DFT results

At the HSE level, Sr4Br3Cl5 [#6] shows a mean distance from Br to its 3 nearest neighbours of 3.097 Å and a mean distance from Cl to its 3 nearest neighbours of 2.981 Å.

At the r2SCAN+D3(BJ) level, As4Se4IBr3 [#8] shows a mean distance from Br to its 3 nearest neighbours of 2.910 Å and a mean distance from I to its 3 nearest neighbours of 3.028 Å.

At the r2SCAN+rVV10 level, ReLi2Br2Cl4 [#2] (remark: not the ground state) shows a mean distance from Br to its 3 nearest neighbours of 2.629 Å.